First-principles data

Formula & Space group & Theory & Electron effective mass [m_e] \\
\hline
NbV2O6 & P1 & r²SCAN+U & 5.40 \\
Li$_{3}$B$_{5}$O$_{8}$(OH)$_{2}$ & P4$_{1}$2$_{1}$2 & r²SCAN & 0.66 \\